{"compound": "indium zinc oxide (amorphous, 1 In per 3 Zn)", "system": "In atom (with a share of the trapped electrons; neighbours O at 2.14, 2.17, 2.19 and 2.36 Å; nearest metal Zn at 2.94 Å; 1.86 Å from the defect) at an O vacancy (charge 0; the missing O was bonded to 1 In and 3 Zn; nearest metals Zn at 1.6 Å, Zn at 1.8 Å, In at 1.9 Å, Zn at 3.1 Å and Zn at 3.2 Å)", "method": "HSE06 on r2SCAN geometries", "remark": "such values missed their lab check, which had only other elements; a learned potential made the glass; it may ionize in a larger cell", "quadrupole coupling C_Q of ¹¹⁵In [MHz]": -222, "field-gradient asymmetry η": 0.20}
{"compound": "indium zinc oxide (amorphous, 1 In per 1 Zn)", "system": "In atom (bonded to 6 O; 3.90 Å from the defect) at interstitial H (charge +1; as a hydroxyl; nearest metals Zn at 2.4 Å, Zn at 2.6 Å, In at 2.6 Å, In at 2.8 Å and In at 3.0 Å)", "method": "LAK on r2SCAN geometries", "remark": "such values missed their lab check, which had only other elements; a learned potential made the glass", "quadrupole coupling C_Q of ¹¹⁵In [MHz]": 116}
{"compound": "low-density a-InGaZnO4 (ρ = 5.24 g/cm³)", "system": "In atom (bonded to 5 O at 2.09 to 2.17 Å), defect-free, quenched sample 3", "method": "r2SCAN with semicore states", "remark": "such values missed their lab check, which had only other elements; a learned potential made the glass", "quadrupole coupling C_Q of ¹¹⁵In [MHz]": 284}
{"compound": "indium gallium oxide (amorphous, 3 In per 1 Ga)", "system": "In atom (bonded to 6 O; 2.71 Å from the defect) at an O vacancy holding one H (charge -1; as H on metal; the missing O was bonded to 1 In and 2 Ga; nearest metals Ga at 1.7 Å, Ga at 1.9 Å, In at 2.0 Å, In at 3.2 Å and Ga at 3.2 Å)", "method": "DFT (r2SCAN)", "remark": "such values missed their lab check, which had only other elements; a learned potential made the glass; it may ionize in a larger cell; metals trap two of the electrons, and in HSE06 such forms are almost never as stable as charge +1", "quadrupole coupling C_Q of ¹¹⁵In [MHz]": -200, "field-gradient asymmetry η": 0.45}
{"compound": "amorphous phase of In-Ga-Zn-O with 4:1:1 cation stoichiometry", "system": "In atom (neighbours O at 2.04, 2.07, 2.12, 2.17 and 2.18 Å; nearest metal Zn at 2.98 Å; 2.54 Å from the defect) at interstitial H (charge +1; as a hydroxyl; nearest metals Ga at 2.5 Å, In at 2.5 Å, In at 2.5 Å, Zn at 2.7 Å and In at 3.3 Å)", "method": "HSE06 on r2SCAN geometries", "remark": "such values missed their lab check, which had only other elements; a learned potential made the glass", "quadrupole coupling C_Q of ¹¹⁵In [MHz]": -83, "field-gradient asymmetry η": 0.65}
{"compound": "indium zinc oxide (amorphous, 5 In per 1 Zn)", "system": "In atom (bonded to 6 O; 3.26 Å from the defect) at interstitial H (charge +1; as a hydroxyl; nearest metals In at 2.4 Å, Zn at 2.5 Å, In at 2.6 Å, Zn at 2.9 Å and In at 3.2 Å)", "method": "HSE06 on r2SCAN geometries", "remark": "such values missed their lab check, which had only other elements; a learned potential made the glass", "quadrupole coupling C_Q of ¹¹⁵In [MHz]": -193}
{"compound": "indium zinc oxide (amorphous, 2 In per 1 Zn)", "system": "In atom (bonded to 6 O; 3.16 Å from the defect) at interstitial H (charge +1; as a hydroxyl; nearest metals In at 2.6 Å, Zn at 2.6 Å, In at 2.7 Å, In at 3.1 Å and In at 3.2 Å)", "method": "DFT (r2SCAN)", "remark": "such values missed their lab check, which had only other elements; a learned potential made the glass; includes a lasting rearrangement of the glass; the sign means little, as η is near 1", "quadrupole coupling C_Q of ¹¹⁵In [MHz]": -286, "field-gradient asymmetry η": 0.96}
{"compound": "amorphous In-Ga-Zn oxide (In:Ga:Zn = 3:1:1)", "system": "In atom (bonded to 6 O at 2.10 to 2.36 Å), defect-free, quenched sample 4", "method": "r2SCAN with semicore states", "remark": "such values missed their lab check, which had only other elements; a learned potential made the glass", "quadrupole coupling C_Q of ¹¹⁵In [MHz]": -225}